With LAK ΔSCF on r2SCAN geometries, we obtain for a Zn atom (neighbours O at 1.95, 2.00, 2.00 and 2.13 Å; H at 1.86 Å; nearest metal Zn at 2.95 Å; 1.86 Å from the defect) at interstitial H (charge -1; as H on metal; nearest metals Zn at 1.9 Å, In at 1.9 Å, Zn at 2.2 Å, Zn at 2.5 Å and Zn at 3.2 Å) in amorphous phase of In-Ga-Zn-O with 1:1:4 cation stoichiometry (remark: not checked against measurements; a learned potential made the glass; usually not the lowest form at this charge; includes a lasting rearrangement of the glass; without the cell's charged background, about 0.2 eV higher per unit of positive charge) a zinc 2p core-level binding energy minus its mean value in the film without defects of -0.25 eV.
With LDA on r2SCAN+rVV10 geometries, we obtain for a substrate-free ZrO2 film 6 cation layers thick, cut parallel to the (-111) plane of the monoclinic P21/c crystal (Zr-site Be doping in the outermost metal layer, 1 Be and 1 vacant O site per 44 Å² of film, uncapped) (remark: not checked against measurements) a Be solution energy with wurtzite BeO as the Be source and monoclinic ZrO2 as the sink of 1.159 eV per Be and a change in the vacuum level difference across the slab relative to the undoped slab (surface closer to the dopants minus surface farther away) of 0.23 eV.